formula, case, method, remark, ΔE_r (each adsorbed species calculated separately) [eV]
CCCH(O)O* dissociation to CCCHO* + O* at the (321) surface of molybdenum, -, r2SCAN+rVV10//rev-vdW-DF2, not checked against measurements, -1.49
the reaction N2H4* → 2 NH2* on Ru(0001) precovered with 1.9 (EtCp) per nm², 1.59 nm² cell, optB88-vdW//rev-vdW-DF2, not checked against measurements, -1.86